Computed values

hafnium(IV) oxide (No. 29), defect pair of an O vacancy defect and substitutional C on the O site (VO–CO), in its lowest form at each charge | HSE06 (remark: an unsure charge correction; not checked against measurements) | relaxation volume ΔV_rel of the -4 charge state, Fermi energy at the valence band edge 11.2 Å³ | relaxation volume at charge -4, Fermi level at the bottom of the conduction band 5.6 Å³
amorphous-phase Si2N2O, reaction Si-O + HF → Si-F + H-O of one molecule with one Si-O bond, at one 1.64 Å bond picked as typical, with the attacked Si bonded to 1 O and 3 N, and the leaving O to 2 Si at an angle of 122° to the bond, with the molecule beside it, before it reacts | r²SCAN+rVV10 (remark: a learned potential made the glass) | internuclear distance r between the attacked silicon and the leaving oxygen 1.64 Å | distance between the attacked Si and the F of the molecule 3.93 Å | separation between the incoming molecule's F and the transferred H 0.98 Å | O···H distance (leaving atom to transferred atom) 3.13 Å
free-standing (001) slab of tetragonal (P42/nmc) ZrO2 with 7 cation layers, indexed on a 3.6 × 3.6 × 5.2 Å cell, bare | r²SCAN+rVV10 (remark: not checked against measurements) | mean cation–O bond length for 2-coordinate O at the surface 2.03 Å | mean QTAIM charge of surface O with 2 nearest-neighbour cations -1.27 e | mean cation–O bond length for 4-coordinate O at the surface 2.25 Å | mean QTAIM charge of surface O with 4 nearest-neighbour cations -1.34 e
polar orthorhombic (Pca21) ZrO2 with Ti on 6.25% of the cation sites, stress-free, one quasi-random Zr30Ti2O64 cell, uniform polarization reversal with the polar and spacer layers swapping roles | r²SCAN (remark: not checked against measurements; another path to the same state is lower) | polarization switching barrier 55.3 meV per formula unit
an extra Ga atom in amorphous silicon oxycarbide with 9% C and no H, Fermi level at mid-gap | r²SCAN+rVV10 on r²SCAN geometries (remark: not checked against measurements; the glass is a bond-switching model) | most stable charge state 1 e
silicon (100)-(2×1) with a single hydrogen on each dimer atom, after adsorbing 5.1 HCl per square nanometre, removal of one surface atom as SiCl2(g), 1.18 nm² cell | HSE06//r²SCAN+rVV10 (remark: not checked against measurements; a rebuilt layer, which a real surface needn't reach; an upper bound) | energy of removal at the most favourable site found, using surface ligands where any are needed 1.52 eV
adsorbed CH3CH(CH2)CH3 on the Al/Rh-terminated (110) surface of RhAl, 1.01 nm² cell | rev-vdW-DF2 (remark: the surface itself rearranges; at best metastable in rev-vdW-DF2; a forced packing, past saturation) | Φ(θ = 7.9 nm⁻²) 4.21 eV | average QTAIM (Bader) charge per adsorbate at 7.9 nm⁻² -0.65 e
gas-phase dissociation IrMe(CO) → Ir(CO) + CH3 | ωB97M-V//ωB97X-D3(BJ) (remark: not checked against measurements) | bond strength (BDE, 0 K) 2.25 eV
the reaction CH3CH2CH2C* → CH3CH2CHC* + H* on Si-terminated ZrSi2(021) (axes c < a < b) | RPBE//rev-vdW-DF2 | activation energy (E_a) relative to the adsorbed reactant state 1.01 eV
a 5-atom Ru cluster on α-cristobalite SiO2(101) with 4.9 Si-CH3 per nm², lowest heaped or upright form | r²SCAN+rVV10 | shortest Ru-Ru bond length in the cluster 2.24 Å | distance to the nearest surface H atom 1.94 Å | cluster charge by Bader (QTAIM) partitioning 0.10 e | net spin magnetisation of the cluster by Hirshfeld partitioning 2.0 μB | adhesion energy of the cluster to the support, without cluster relaxation energy (positive = attractive) 1.89 eV
beta-trisilicon tetranitride, defect pair of a N vacancy defect and a Si antisite on the N site (VN–SiN), in its lowest form at each charge | r²SCAN (remark: not checked against measurements) | relaxation volume ΔV_rel of the -2 charge state, Fermi energy at the valence band edge 10.9 Å³ | relaxation volume at charge -2, Fermi level at the bottom of the conduction band 6.3 Å³ | gradient of formation energy against tensile biaxial strain, (001) plane, charge -2, p-type limit (E_F at VBM) -114 meV/% | dE_f/dε for uniaxial stress ∥ [100] (ε > 0 in tension, q = -2, E_F = E_VBM, min. over orientations) -148 meV/% | strain coefficient of the formation energy (tension positive) for uniaxial loading along [100] with free lateral relaxation, most positive over orientations, charge -2, Fermi level at E_V 131 meV/%
CH3C(C)CC(CH)CH2 on Ru(10-15) | RPBE//rev-vdW-DF2 (remark: the same calculation in rev-vdW-DF2 missed its lab check) | formation energy relative to CH4(g) and H2(g) 8.42 eV